With r²SCAN+rVV10 with HSE06 band edges, we obtain for cubic copper tantalum selenide (110) with a rhombohedral indium fluoride (01-12) overlayer an Ev(InF3) - Ev(Cu3TaSe4) of -5.03 eV and an Ec(InF3) - Ec(Cu3TaSe4) of -0.99 eV.